Calculated properties

Formula, Symmetry, Functional, Volume per atom [Å³ per atom]
Ta2RuCN2, Pm, PBEsol, 11